Calculated properties

crystal	symmetry	case	functional	remark	E_f [eV per atom]	expt.
Al2B3In3P8	P222, #16	-	LDA	doubtful: it includes the strain energy of another functional's geometry	-0.12	-
MoTa3W3	R3m, #160	-	r²SCAN	-	-0.08	-
hexagonal H3O3Y	-	-	LDA	-	-2.37	formation enthalpy -337.6 kcal/mol, or -2.091 eV/atom (298 K)
CuMg3O4	Pm-3m, #221	-	PBEsol+D3	doubtful: it includes the strain energy of another functional's geometry	-2.27	-
Nb4N5	I4/m	-	TM	doubtful: it includes the strain energy of another functional's geometry	-1.16	-
PoSe3	Im-3m, #229	-	r²SCAN	-	0.20	-
Ag2In2GaSn3	C222	-	HSE06	doubtful: it relaxed to a cell whose proportions differ from the given one's by over 8%	0.11	-
PtAu5Cu6	Immm	-	HSE06	doubtful: it includes the strain energy of another functional's geometry	-0.12	-
LiCdI3	C2/m	sheet, 1 layer	r2SCAN+D3(BJ)	-	-1.13	-
TlHgCl3	Pnma	-	PBEsol	-	-0.82	-
BiCoLa4Sb	Amm2, #38	-	PBEsol	-	-0.68	-
Cd4HgS4Se	Imm2, #44	-	TM	doubtful: it includes the strain energy of another functional's geometry	-0.49	-
Au2MgSc3	P4/mmm, #123	-	PET-OMat-S (machine-learned potential)	-	-0.57	-
Ge2PdPt	Pmn21, #31	-	LAK	doubtful: it includes the strain energy of another functional's geometry	-0.37	-
WPt4	I4/m	-	r²SCAN	-	-0.28	-
Al2In4P3Sb3	R3, #146	-	HSE06	doubtful: it includes the strain energy of another functional's geometry	-0.24	-